{"formula": "Langmuir–Hinshelwood step RuCl2(CO)3* + Si(CH3)3* → RuCl(CO)3* + SiCl(CH3)3* on Ru(0001)", "xc": "rev-vdW-DF2", "remark": "this method missed its lab check; an earlier saddle may be higher", "E_act vs. separately adsorbed reactants [eV]": 1.45}
{"formula": "SiH4* + F* → SiH3* + HF* on Mo(111)", "xc": "rev-vdW-DF2", "remark": "this method missed its lab check; the barrier may be far too high, as the path may not begin at the reactant's lowest pose; probably too high; only an estimate, as no saddle converged", "E_act vs. separately adsorbed reactants [eV]": 0.52}